{"compound": "substitutional carbon on the silicon site in the vicinity of the polar-face 4H-SiC/SiO2 interface", "system": "6.4 Å into the 4H-SiC from interface 2, the C face, (000-1), of 4H-SiC against SiO2, at a site bonded to 4 C, Fermi level at the VBM of 4H-SiC, against graphite and Si", "method": "HSE06", "remark": "one site in one model; not checked against measurements", "defect formation energy in charge state 0 [eV]": 3.79}
{"compound": "SiH3 adsorbed on the Mo(321) surface", "method": "rev-vdW-DF2", "remark": "this method missed its lab check", "formation energy ΔE_f with respect to gaseous SiH4 and H2 [eV]": -2.44}
{"compound": "C2 adsorbed on Ru(10-15) precovered with 14.8 O per nm²", "system": "1.35 nm² cell", "method": "rev-vdW-DF2", "remark": "this method missed its lab check on clean surfaces; the layer rearranges into a higher form than its reference, and a lower one may exist; the search may have missed a lower arrangement of the layer", "formation energy ΔE_f with respect to gaseous CH4 and H2 [eV]": 4.75, "change in E_ads with respect to the pristine surface (positive = less strongly bound) [eV]": 2.84}
{"compound": "CH3NHCH adsorbed on Cu(111)", "method": "rev-vdW-DF2", "remark": "this method missed its lab check", "formation energy relative to CH4(g), NH3(g) and H2(g) [eV]": 2.72}
{"compound": "substitutional nitrogen impurity (N_O) in an amorphous oxide of In and Zn in the atomic ratio 1:5", "system": "O site with nearest neighbors before doping at 1.96, 1.98, 2.00 Å (Zn) and 2.23 Å (In), E_C − E_F = 0, energies referred to ½N2 and ½O2", "method": "HSE06", "remark": "a learned potential made the glass; not checked against measurements, and a related check on crystals missed; a single hole may be bound too weakly; one site in one model", "formation energy in charge state 0 [eV]": 4.64}
{"compound": "substitutional nitrogen impurity (N_O) in an amorphous oxide of Ga and Zn in the atomic ratio 1:5", "system": "replacing O that was bonded to Zn at 1.82, 2.05, 2.12 and 2.18 Å, Fermi energy at the conduction band edge, with respect to ½N2 and ½O2", "method": "r2SCAN", "remark": "a learned potential made the glass; not checked against measurements, and a related check on crystals missed; one site in one model; the holes would rather be in the valence band", "formation energy in charge state +1 [eV]": 5.74}
{"compound": "SiCl(CH3)2 adsorbed on the W(110) surface", "method": "r²SCAN+rVV10//rev-vdW-DF2", "remark": "the same calculation in rev-vdW-DF2 missed its lab check; some starts fell apart, so it may be short-lived", "formation energy ΔE_f with respect to gaseous CH4, SiH4, HCl and H2 [eV]": -2.29}
{"compound": "MoO2(HCl)(NH)Cl adsorbed on the Mo/N-terminated (001) surface of β-Mo2N", "method": "r²SCAN+rVV10//rev-vdW-DF2", "remark": "the same calculation in rev-vdW-DF2 missed its lab check; some starts fell apart, so it may be short-lived", "reaction energy of formation from solid molybdenum and the gases HCl, NH3, H2O and H2 [eV]": -5.32}
{"compound": "Al(C2H5)Cp adsorbed on Al/Rh-terminated RhAl(110)", "method": "r²SCAN+rVV10//rev-vdW-DF2", "remark": "the same calculation in rev-vdW-DF2 missed its lab check", "reaction energy of formation from solid aluminum, gaseous CH4 and gaseous H2 [eV]": 5.20}
{"compound": "cyclo[CH2CHCHCHCH2CHCHCH]* on Rh(111)", "method": "rev-vdW-DF2", "remark": "this method missed its lab check", "formation energy ΔE_f with respect to gaseous CH4 and H2 [eV]": 6.11}
{"compound": "O interstitial in amorphous In-Ga-Zn-O (In:Ga:Zn = 5:1:6)", "system": "at a site where it rests at charge 0 as a peroxide ion, with O bonded to In at 2.24 Å, In at 2.31 Å, Zn at 2.42 Å, and O bonded to In at 2.20 Å, In at 2.31 Å, In at 2.35 Å, Fermi level at the conduction band minimum, against ½O2", "method": "r2SCAN", "remark": "a learned potential made the glass; not checked against measurements, and a related check on crystals missed; a single hole may be bound too weakly; one site in one model", "formation energy in charge state -1 [eV]": -0.20}
{"compound": "homoepitaxial Ir adatom on fcc Ir(111)", "system": "bigger slab supercell, 150 atomic sites, without reconstruction", "method": "r2SCAN", "remark": "not checked against measurements; uses lower magnetic states in which it wasn't relaxed", "formation energy E_f, bulk reference [eV]": 1.83}
{"compound": "N_O in amorphous In-Ga-Zn-O (In:Ga:Zn = 2:3:1)", "system": "on O site, pre-defect bond distances to Ga/In/In = 1.87/2.12/2.14 Å, E_C − E_F = 0, w.r.t. ½N2 and ½O2", "method": "HSE06", "remark": "a learned potential made the glass; not checked against measurements, and a related check on crystals missed; a single hole may be bound too weakly; one site in one model", "formation energy in charge state 0 [eV]": 4.62}
{"compound": "N on O's site in amorphous InGaZnO4 of low density (4.75 g/cm³)", "system": "at an O site originally bonded to Zn at 1.95 Å, Zn at 2.00 Å, Zn at 2.05 Å, In at 2.06 Å, Fermi level at the conduction band minimum, against ½N2 and ½O2", "method": "HISS", "remark": "a learned potential made the glass; not checked against measurements, and a related check on crystals missed; one site in one model", "formation energy in charge state +1 [eV]": 6.28, "formation energy in charge state -1 [eV]": 3.90}
{"compound": "N_O in amorphous In-Ga-Zn-O (In:Ga:Zn = 2:1:2)", "system": "oxygen position formerly bound to gallium (1.90 Å) and zinc (2.05, 2.05, 2.05 Å), electron chemical potential at the CBM, atomic references ½N2 and ½O2", "method": "HSE06", "remark": "a learned potential made the glass; not checked against measurements, and a related check on crystals missed; one site in one model", "formation energy in charge state +1 [eV]": 4.13, "formation energy in charge state -1 [eV]": 3.95}
{"compound": "Ru(C6H6) adsorption on Ru/Si-terminated CsCl-type RuSi(110)", "method": "r²SCAN+rVV10//rev-vdW-DF2", "remark": "the same calculation in rev-vdW-DF2 missed its lab check", "reaction energy of formation from solid ruthenium, gaseous CH4 and gaseous H2 [eV]": 6.44}